Simulation summary

| crystal | case | functional | mean distance from Be to 3 As neighbours (for the defect's Be, 64-site cell, one k-point) [Å] | net spin moment [μB] |
|---|---|---|---|---|
| CuAu-type GaInAs2 | (Be_{Ga}–Va_{As}) defect complex, In/Ga ordered on alternating (001) planes (real alloy mostly random), charge state 0, Cs symmetry | DFT (r2SCAN) | 2.236 | 0 |